When SiF4 on beta-Si3N4 (0001) having 6.0 OH/nm² plus 6.0 NH/nm² (adsorbed as the whole molecule, 0.67 per square nanometre) is calculated with r²SCAN+rVV10 (remark: the surface is metastable, as it has a lower form), the shortest nonbonded distance from adsorbate Si to surface O is 3.15 Å and the largest change in Si-F bond length on adsorption is 0.012 Å.